DFT results

Formula & Space group & Case & Method & Remark & Result & experiment \\
\hline
LuY3N4 & Pm-3m, #221 & - & PET-MAD-S 1.6 (machine-learned potential) & - & bulk modulus 151 GPa & - \\
IrScAs & P-62m, #189 & point defect S_As (next to 6 Ir and 3 Sc), 16.7% S substitution & DFT (r2SCAN) & - & density of states within about 0.4 eV of the Fermi level 0.385 states/eV per atom & - \\
LiC & Immm & N substituting for C, 1 in 16 & PW91 & doubtful: the moment doesn't fit the electron count, so bands are partly filled on this k-mesh & theoretical widest gap near the Fermi level 2.877 eV; theoretical gap between filled and empty levels 0.000 eV & - \\
beta-Nb2N & P-31m & Ta substituting for Nb, 5.56% Ta & DFT (PBEsol) & - & lattice constant a 5.265 Å; lattice constant c 4.939 Å; mean distance from the doped site to its 3 nearest neighbours 2.140 Å; change in volume per atom 0.001 % & - \\
Co12Ir3Pd & P-6m2, #187 & - & DFT (r2SCAN) & doubtful: it includes the strain energy of another functional's geometry & energy of mixing from IrCo3 and PdCo3 in the P-6m2 structure 17.85 meV/atom & - \\
CaF2-type CoSi2 & - & (111) surface plane, 12.3 Å thick film & DFT (PBE) & - & density of states within about 0.2 eV of the Fermi level 0.514 states/eV per atom & - \\
YNbO4 & P21 & neutral Nb vacancy, 24-atom cell & DFT (PBEsol) & - & net spin moment of the cell 1 μB; largest spin moment on one atom 0.405 μB & - \\
Si3Ge2Sn & Imm2 & (100) surface, 4.1 Å film, hydrogen-capped & DFT (PBE) & - & electron affinity 3.3 eV & - \\
RhIrO4 & Cmmm & neutral Ir vacancy, 24-atom cell, from the pure elements & MACE-MPA-0 (machine-learned potential) & - & defect formation energy 4.2 eV & - \\
NbLuO4 & P2/c, #13 & - & DFT (PBE) & - & mean electron mass 2.44 m_e & - \\
willemite-II Si3N4 & - & neutral point defect Va_Si, cell size N_atoms = 28 & hybrid DFT (HSE06) & - & theoretical widest gap near the Fermi level 3.003 eV; theoretical gap between filled and empty levels 1.486 eV; net spin moment of the cell 4 μB; largest spin moment on one atom 0.532 μB & undoped Si3N4 (amorphous): band gap = 5.0 eV (298 K) \\
Sb4S3Te3 & - & neutral point defect S_Sb (next to 2 S and 4 Te) in a sheet, cell size N_atoms = 20 & PBE+D3 & doubtful & work function 6.1 eV & - \\
2H-AlP & - & (10-10) surface plane, 10.0 Å thick film & r2SCAN+D4 & - & electron affinity 3.7 eV & - \\
SnGeSSe3 & P3m1, #156 & point defect P_Se (site 3 of 3), substitution level 1/12 & PBE+D3 & doubtful: it relaxed to a cell whose proportions differ from the given one's by over 8% & net spin moment of the cell 0.000 μB; largest spin moment on one atom 0.000 μB & - \\
2H-SiC & P63mc, #186 & (10-10) surface plane, 10.7 Å thick hydrogen-passivated film & HSE06@PBE & - & theoretical band gap 3.8 eV & bulk SiC (2H, P63mc): band gap = 3.2 eV \\
AgRu & P-6m2 & (11-20) surface, 8.1 Å film & DFT (PBEsol) & - & mean distance to the nearest neighbour 2.532 Å; distance between the film's outermost nuclei 7.187 Å; shortest distance between two atoms 2.354 Å & - \\
BiSbSe2Te & R3m & sheet, 3 layers & DFT (PBEsol) & - & ionization energy 5.3 eV & - \\
TaVTe4 & P2/m, #10 & - & HSEsol & - & theoretical band gap 0.0 eV & - \\
GaAlAsSb & P3m1 & (11-20) surface, 4.1 Å film & DFT (PBE) & doubtful: it includes the strain energy of another functional's geometry & surface energy 0.4 J/m2 & - \\
TiZrSi2 & P21/m, #11 & (010) surface plane, 7.4 Å thick film & DFT (r2SCAN) & - & work function 3.7 eV & - \\
SnZrS4 & P3m1, #156 & point defect In_Sn, substitution level 1/4 & r2SCAN+rVV10 & doubtful: it includes the strain energy of another functional's geometry & substitution energy 0.8 eV & - \\
InScN2 & P4/mmm, #123 & (110) surface plane, 6.9 Å thick film & DFT (LDA) & - & work function 4.0 eV & - \\
SnSi4C3Ge2 & P3m1 & neutral Si vacancy (site 3 of 4), 30-atom cell & DFT (PBE) & - & density of states within about 0.4 eV of the Fermi level 0.245 states/eV per atom & - \\
Sr2HfO4 & Pbam & (010) surface, 5.2 Å film & DFT (PBE) & - & ionization energy 4.0 eV & - \\
Mo2WTa2 & C2/m, #12 & (100) surface plane, 6.5 Å thick film & DFT (PBEsol) & - & work function 4.1 eV & - \\
Zn5S3Se2 & Cm, #8 & neutral point defect Va_Zn (site 4 of 5), supercell size: 30 atoms, reference: pure elements & vdW-DF2 & doubtful: it includes the strain energy of another functional's geometry & defect formation energy 3.3 eV & - \\
GaAl2In3N6 & C2/m, #12 & - & DFT (PBE) & - & bulk modulus 192 GPa & - \\
La2YScO6 & Amm2 & neutral Sc interstitial, 30-atom cell & DFT (PBE) & doubtful & net spin moment of the cell 1 μB & - \\
Ag6InGa & P4/mmm & - & rSCAN & - & density of states within about 0.4 eV of the Fermi level 0.285 states/eV per atom & - \\
SnPb2SeTe2 & Cm, #8 & - & DFT (r2SCAN) & - & mean distance from Se to its 6 nearest neighbours 3.144 Å & - \\
InAl2ScO6 & R3, #146 & - & DFT (PBEsol) & - & mean electron mass 0.41 m_e & - \\
In2SbBi & P4mm, #99 & - & PBE+D3(BJ) & - & density of states within about 0.4 eV of the Fermi level 0.346 states/eV per atom & - \\